First-principles data

Crystal, Symmetry, Functional, Result
CoBaOS, "Cmcm, No. 63", DFT-r2SCAN, main component Vzz of the EFG tensor at S 5.69 ×10²¹ V/m²; asymmetry parameter η of the S EFG tensor 0.94; magnitude of the S quadrupole coupling constant 9.54 MHz; max. NQR freq. (S) 5.43 MHz
Mn₂CaSi₄O₁₂, "P1, No. 1", DFT-HSE06, max. abs. magnetic moment per Mn atom (within atomic spheres) 3.35 Bohr magnetons
K3Sn(CO3)(PO4), P21/m, DFT-r2SCAN, atomic volume 16 Å³/atom
CrV₂B₂, "P4/mbm, No. 127", DFT-r2SCAN, intraband plasma frequency 2.99 eV; root mean square (RMS) electron velocity on the Fermi surface 3.41 ×10⁵ m/s; interconnect figure of merit ρλ 20.5 ×10⁻¹⁶ Ω m²; plasma frequency along the direction where it is lowest 2.93 eV; highest plasma frequency ωp in any direction 3.11 eV; ρλ product along the best axis 18.9 ×10⁻¹⁶ Ω m²